Computed values

PbTi4Sb (#187) by PBEsol+DMFT -> largest screened d-shell local moment in the paramagnetic phase 0.317 Bohr magnetons, largest instantaneous d-shell moment m_inst 1.715 Bohr magnetons, quasiparticle mass renormalisation 1.341
SnGaRh2Y (#129) by MACE-MPA-0 (machine-learned potential) -> average volume per atom 19.9 A^3/atom
WTa2B6 (#166), uniaxial [11-20] strain of +2%, laterally clamped by r2SCAN -> calculated band-gap energy 0.00 eV
ZnCaBaSe3 (#1), P1-ordered, unlike-pair fraction 67% by MACE-MPA-0 (machine-learned potential) -> Voigt–Reuss–Hill shear modulus 13.73 GPa, Hill Young's modulus E_H 35.23 GPa, max. Γ phonon freq. (computed cell) 222.7 cm⁻¹, total-energy difference E − E(ordered Cmcm) 89.82 meV/atom, ν_VRH 0.282, longitudinal wave speed c_L in a polycrystal 3.168 km s⁻¹
In4Se3 (#58) by r2SCAN -> calculated E_g^dir 0.489 eV; vs expt.: band gap = 0.65 eV (approximate)
TlGaMn4 (#65) by r2SCAN (remark: doubtful) -> unit-cell parameter b 10.45 angstrom
Nb2Li3S11 (#15) by HSE06 -> calculated E_g^dir 1.977 eV, hole conductivity effective mass (directional harmonic mean) 1.372 m_0
FeRuBa2O6 (#225), uniaxial [111] strain of +1.5%, laterally clamped by HSE06 -> calculated band-gap energy 1.36 eV
YTlSeTe (P-6m2) by HSE06 -> calculated E_g^dir 2.547 eV, Voigt–Reuss–Hill shear modulus 20.60 GPa, Hill Young's modulus E_H 52.00 GPa, elastic constant C11 63.64 GPa, elastic constant C12 22.37 GPa, elastic constant C13 22.78 GPa
AlMn4W (#216) by vdW-DF-cx -> calculated band-gap energy 0.00 eV
LiTaSe3 (Pnma) by r²SCANh -> calculated band-gap energy 0.61 eV
AlTaGe (#63) by MS2 (remark: doubtful: it includes the strain energy of another functional's geometry) -> ΔH_f -0.24 eV atom⁻¹
C4H10Br2CuN10 (#2) by r2SCAN (remark: doubtful: it includes the strain energy of another functional's geometry) -> ΔH_f -0.07 eV atom⁻¹
Bi2ThLi2 (#164), at a pressure of 3 GPa by HSE06 -> calculated E_g^dir 1.184 eV, hole conductivity effective mass (directional harmonic mean) 0.216 m_0
TiPt3Se6Te2 (P3m1) by r²SCAN+D3(BJ) -> total magnetic moment per atom 0.01 μB per atom
HgSnS2 (#164) by PBEsol -> ΔH_f -0.27 eV atom⁻¹
GaAlNa2S4 (#5) by LDA -> average volume per atom 19.9 A^3/atom
SnCuPd2 (#225) by PBEsol -> ΔH_f -0.42 eV atom⁻¹
Al2MgGeO6 (#146) by HSE06 -> calculated E_g^dir 6.569 eV
CsRbMnCl4Br2 (I-4m2) by r2SCAN -> total magnetic moment per atom 0.33 μB per atom
YN2 (Fm-3m) by PBEsol (remark: doubtful) -> ΔH_f 0.23 eV atom⁻¹
Mo3PtS7Te (Pm), +2.4% uniaxial strain along [100] by OFR2 (remark: doubtful: the average over energy may be far from the value at the Fermi level itself, and can even change the other way) -> D(E) averaged from about 0.4 eV below to about 0.4 eV above E_F 0.162 states/eV per atom
CdPb3S4 (#38) by r²SCAN+rVV10 -> hole conductivity effective mass (directional harmonic mean) 0.250 m_0
GaZr3N (#63), +2% [001] uniaxial strain by PBEsol -> D(E) averaged from about 0.2 eV below to about 0.2 eV above E_F 0.604 states/eV per atom, strain energy 4.637 meV/atom, stress along the uniaxial loading direction (positive for tension) 4.426 GPa